Simulation summary

Mn2N [P4/nmm] was studied in r²SCAN, where its ΔE vs. competing phases equals -2 meV per atom and its DOS at EF equals 0.30 per eV per atom.
RbNb2WRe3Te6 [Pm] was studied in r²SCAN, where its ΔEf equals -0.42 eV per atom.
Within HSE, alpha-AsF6Na is found to have a theoretical energy gap of 8.29 eV.
As measured, LiMnO2 (orthorhombic, Pmmn) has a density of 4.2 g/cm³. Within r2SCAN+U+rVV10, LiMnO2 [Cmc21] is found to have a calculated density of 4.23 g/cc and a ΔE vs. competing phases of 51 meV per atom.
Experiment gives CW (P-6m2) a formation enthalpy of -38 kJ/mol (298 K). Within r²SCAN, rock-salt CW is found to have a ΔEf of 0.32 eV per atom.
Within rev-vdW-DF2, Ba(PF6)2 [P-1] is found to have a calculated density of 3.45 g/cc.
BaLaCuO4 [I4mm] (no spin) was studied in r²SCAN, where its calculated density equals 6.83 g/cc, its cohesive energy (E_coh) equals 5.44 eV per atom and its DOS at EF equals 0.26 per eV per atom.
Within r2SCAN+rVV10, Ca2Lu2S5 [Amm2] is found to have a first-step mass loss due to S release of 3.3 %.
Ruddlesden-Popper F7K3Zn2 was studied in r²SCAN, where its shear modulus equals 28 GPa and its Young's modulus E equals 74 GPa.
Within r2SCAN+D4, P2PoRa2S5 [P-1] is found to have a ΔEf of -1.22 eV per atom.
KNaTe [Pnma] was studied in HSE, where its theoretical energy gap equals 2.82 eV.
Within r²SCAN, B3Sc6Sn2 [I4/mmm] is found to have a net magnetic moment μ of 0.00 μB per atom.
Within HSEsol, BaCs2I6Sn [P4/mmm] is found to have a cell volume per atom of 53.0 Å3/atom.
Co2Si2Ti [I4/mmm] was studied in r²SCAN, where its ΔEf equals -0.54 eV per atom.
In the lab, Si (diamond, Fd-3m) shows an electronic permittivity of 12. Within r2SCAN with independent particles and HSE06's gap, Si [P6_122] (gap: HSE06, wavelength: 589, thickness: 500) is found to have an ε∞ (IPA) of 10.04.
Within the Bethe-Salpeter equation (on r2SCAN's bands, from G0W0's gap), BeF2Li2O [R3m] (gap: G0W0) is found to have a theoretical optical gap (first bright exciton, based on the G₀W₀ band gap) of 10.25 eV.